Calculated properties

r2SCAN run on rutile SnO2 finished: computed minimum direct band gap = 1.690 eV [experiment: band gap 3.5 eV (rutile)]
HSE06@PBE run on Ag2SiF6 in No. 225 finished: computed minimum direct band gap = 4.794 eV
GW (G0W0@PBE) run on Al3PAsSb in P3m1, at 8 GPa finished: computed minimum direct band gap = 1.463 eV
HSE06 run on BSb in F-43m finished: computed minimum direct band gap = 3.739 eV